## CaPbS2 [C2/m]
PBEsol results
hole effective mass m_h* harmonically averaged over directions: 0.534 m_0
shear modulus (VRH average): 34.72 GPa
Hill Young's modulus E_H: 87.40 GPa
ν_VRH: 0.258
polycrystalline longitudinal sound velocity: 4.467 km/s

## BaCaBiF [P4/nmm]
AK13 results
remark: doubtful
hole effective mass m_h* harmonically averaged over directions: 1.440 m_0